Computed values

Rh (Fm-3m, no. 225), (111) cleavage with Ir replacing Rh atoms at the fracture plane, Ir in the uncleaved crystal, Ir areal density 4.0 nm⁻², i.e. 1 per 4 primitive 2D cells, uncharged cell, interlayer spacing 2.19 Å at the cut
functional: r²SCAN
remark: estimated from the stress that remains
expansion normal to the sheet: 0.00 Å